β-phase Si3N4 (10-10) surface functionalized with NH2 at 4.5 groups/nm² and NH at 4.5 groups/nm², etch step (*N)SiF3 + HF(g) + HF(g) → *NH + HF(g) + SiF4(g) (HF breaking the last Si-N back bond, with a second HF as the proton's relay; once the site has reacted with 2 HF; the site also has a dative bond to *NH2), cell area 1.32 nm²; r2SCAN+rVV10; final-state length of the newly formed N–H bond 1.01 Å